DFT results

Compound; Space group; Functional; ΔE_f [eV per atom]
monoclinic MgSbSe2I; #12; HSE06; -0.81